Simulation summary

amorphous InGaZnO4 quenched at 270 K/ps, O atom (bonded to 2 In and 1 Ga; 3.88 Å from the defect) at interstitial H (charge -1; as a hydroxyl; nearest metals Ga at 2.4 Å, In at 2.5 Å, Zn at 2.6 Å, In at 2.7 Å and Zn at 2.7 Å) by r2SCAN (remark: not checked against measurements; a learned potential made the glass; it may ionize in a larger cell; metals trap two of the electrons, and in HSE06 such forms are almost never as stable as charge +1; includes a lasting rearrangement of the glass; without the cell's charged background, about 0.2 eV higher per unit of positive charge; with the core hole its sign may differ) → initial-state O 1s binding-energy shift (relative to its element's mean in the defect-free film) -0.30 eV, initial-state O 1s binding-energy shift (relative to the same atom without the defect) 0.17 eV